Calculated properties

HSE06 run on MgCd5S2Te4 (Cm), neutral Mg interstitial, 24-atom cell finished: calculated maximum bandgap in the neighbourhood of the Fermi energy = 1.168 eV, calculated HOMO-LUMO energy gap ΔEHL = 1.168 eV